With HSE06, we obtain for NbRu2Ni (P4/mmm) an E_form of -0.27 eV per atom. Calculations on cubic Co2Si (No. 225) with r²SCAN (remark: without LO-TO splitting) yield a maximum zone-center phonon frequency (no LO-TO splitting) of 432 cm-1. Calculations on tetragonal Ni5Pt (No. 123) with r²SCAN (remark: without LO-TO splitting) yield a maximum zone-center phonon frequency (no LO-TO splitting) of 283 cm-1. With r2SCAN+rVV10, we obtain for WSeTe (P-3m1) (remark: without LO-TO splitting) a maximum zone-center phonon frequency (no LO-TO splitting) of 263 cm-1.